CdSe (cadmium selenide) in Fm-3m by DFT-HSE06 => calculated Eg^dir 1.80 eV [expt.: CdSe (P63mc): band gap = 1.74 eV (300 K)]